1. GeSi2As3 (space group C2/m), Se_As center, atomic position 4i: 0.04, 0, 0.33: r2SCAN+rVV10 with HSE06 band edges unpaired electrons (charge +1) 0.00, unpaired electrons (charge 0) 1, unpaired electrons (charge -1) 0.00